{"compound": "formation of HCO* and H* from HCHO* on the Ru(0001) slab with EtCp preadsorbed at a surface density of 1.9 nm⁻²", "system": "surface cell area 1.59 nm²", "method": "r2SCAN+rVV10//rev-vdW-DF2", "remark": "not checked against measurements; an adsorbed state may be short-lived", "ΔE_rxn (species adsorbed separately) [eV]": -0.33}
{"compound": "gas-phase oxidative addition of H2O to MoBr4 to form MoH(OH)Br4", "method": "transition-state theory with Eckart tunneling on CCSD(T)//ωB97X-D3(BJ)", "remark": "the same calculation in ωB97M-V missed its lab check on rates; a lower saddle may exist; needs a change of spin, so may be far slower; another path, which needs no crossing of spins, may set the rate; may be far slower at low pressure; its basis overbinds saddles with such heavy atoms, so the barrier is probably too low", "log10 of the high-pressure rate constant k∞ (cm³ molecule⁻¹ s⁻¹) on the singlet potential energy surface at T = 100 °C": -40.3, "log10 of the high-pressure rate constant k∞ (cm³ molecule⁻¹ s⁻¹) on the singlet potential energy surface at T = 200 °C": -34.6, "log10 of the high-pressure rate constant k∞ (cm³ molecule⁻¹ s⁻¹) on the singlet potential energy surface at T = 300 °C": -30.8, "log10 of the high-pressure rate constant k∞ (cm³ molecule⁻¹ s⁻¹) on the singlet potential energy surface at T = 400 °C": -28.1}
{"compound": "amorphous InGaZnO4", "system": "Ga atom (neighbours O at 1.79, 1.84 and 1.85 Å; nearest metal Zn at 2.97 Å; 2.17 Å from the defect) at an O vacancy holding one H (charge 0; as H on metal; the missing O was bonded to 2 Ga and 2 Zn; nearest metals Zn at 1.7 Å, Zn at 2.0 Å, Ga at 2.2 Å, Ga at 2.4 Å and Zn at 3.4 Å)", "method": "r²SCAN", "remark": "not checked against measurements; a learned potential made the glass; this method's Ga and In couplings were 30 to 70% too small in two measured radicals; the isotropic part lacks core polarization; this form is never the stable one in HSE06", "Ga-69 isotropic HFCC [MHz]": 654, "⁶⁹Ga principal hyperfine coupling (smallest in magnitude) [MHz]": 597, "⁶⁹Ga hyperfine tensor eigenvalue of second-largest magnitude [MHz]": 607, "largest-magnitude principal value of the ⁶⁹Ga hyperfine tensor [MHz]": 757}
{"compound": "uncharged 180° domain wall in an SnS-type monolayer of Sn2SeTe (Sn and Se above, Sn and Te below)", "system": "started on a row with a lower metal, two walls per 6 cells", "method": "LDA", "remark": "not checked against measurements; the walls overlap; the wall may be at a saddle, and functionals differ widely", "wall line energy γDW (negative values indicate a preference for stripes) [meV/Å]": 6.69, "maximum polar displacement between domain walls normalized to the single-domain value": 0.39}
{"compound": "decomposition of SiHCl3* to SiHCl2* + Cl* over silicon-terminated tetragonal MoSi2(112) with preadsorbed fluorine (14.5 atoms/nm²)", "system": "surface cell area 1.24 nm²", "method": "r2SCAN+rVV10//rev-vdW-DF2", "remark": "the same calculation in rev-vdW-DF2 missed its lab check on clean surfaces' barriers; the layer has a lower arrangement that the search missed; the surface itself rearranges; the layer rearranges into a higher form than its reference, and a lower one may exist; may include a further rebuilding of the surface", "transition-state level on the energy profile, with the gas-phase reactant as zero [eV]": 2.93, "transition-state energy relative to that on the clean surface, both referenced to the gas phase [eV]": 2.64}
{"compound": "reaction AlH2(Me-amd)* → AlH(Me-amd)* + H* on Al/Ru-terminated RuAl(110)", "system": "Me-amd: N,N'-dimethylacetamidinate", "method": "optB88-vdW//rev-vdW-DF2", "remark": "the same calculation in rev-vdW-DF2 missed its lab check; the top lies below the separated reactants or products", "barrier height from the adsorbed reactant to the transition state [eV]": 0.07, "transition-state level on the energy profile, with the gas-phase reactant as zero [eV]": -3.75}
{"compound": "amorphous Ga2O3", "system": "O atom (bonded to 3 Ga at 1.82 to 1.98 Å), defect-free, quenched sample 8", "method": "r²SCAN", "remark": "such values missed their lab check; a learned potential made the glass", "¹⁷O NMR quadrupolar coupling parameter C_Q [MHz]": 5.77, "electric field gradient asymmetry parameter": 0.88}
{"compound": "reaction Ru(chd)(CO)* → Ru(chd)* + CO* on Ru/Si-terminated CsCl-type RuSi(110) precovered with 14.4 Si per nm²", "system": "0.97 nm² cell, chd: 1,3-cyclohexadiene", "method": "harmonic transition-state theory on RPBE//rev-vdW-DF2", "remark": "the surface itself rearranges; an adsorbed state may be short-lived; the saddle has no imaginary mode on a rigid slab", "log10 of the site-normalized backward rate constant in s⁻¹ at unit coverages, 300 °C": 4.9}
{"compound": "vitreous LaAlO3", "system": "reaction Al-O + CH3OH → Al-OCH3 + H-O of one molecule with one Al-O bond, at the bond with the lowest-energy activated complex found", "method": "r2SCAN on r2SCAN+rVV10 geometries", "remark": "barely checked against measurements; a learned potential made the glass; probably about 0.2 eV too low, to judge by coupled cluster on molecules; the search is unsure in glasses with a metal; the molecule may have easier ways to react; the attacked bond doesn't fully break", "reaction barrier measured from the molecule's most stable state beside the bond [eV]": 0.40}
{"compound": "a single Zn adatom on bare InP(110)", "method": "transition-state theory on HSE06//r2SCAN+rVV10 with r2SCAN+rVV10's prefactor", "remark": "the same calculation in r2SCAN+rVV10 missed its lab check on barriers; the adatom is metastable, as it's lower once it enters or rearranges the surface", "hopping rate per path in the easiest direction at 25 °C [s⁻¹]": 5100, "hopping rate per path in the easiest direction at 100 °C [s⁻¹]": 300000, "hopping rate per path in the easiest direction at 250 °C [s⁻¹]": 3.1e+07, "hopping rate per path in the easiest direction at 400 °C [s⁻¹]": 4e+08}
{"compound": "clean alpha-Al2O3 (1-102)", "system": "etch step *AlCl2 + HCl(g) → *AlCl2-Cl + H (on 1 Cl) (HCl splitting its H-Cl bond; once the site has reacted with 2 HCl), 1.22 nm² surface cell", "method": "r2SCAN+rVV10", "ZPE correction to the activation energy from the adsorbed state [eV]": -0.05, "zero-point energy difference, transition state minus isolated reactants [eV]": 0.00, "ΔZPE_ads (before reaction) [eV]": 0.04}
{"compound": "TMS-functionalized SiO2(101) (α-cristobalite, 2.4 OTMS and 2.4 OH per nm²)", "system": "band of the bend of OH bonded to Si (mixed with the rock of CH3 bonded to Si; 2 modes per cell) at the reacting site before the step O-H* + HfCl4 → O-HfCl3* + HCl, cell area 1.6 nm²", "method": "GGA-PBEsol", "remark": "not checked against measurements; one of several forms of this termination", "integrated IR absorption intensity per cell, polarised along the surface normal [km/mol]": 180}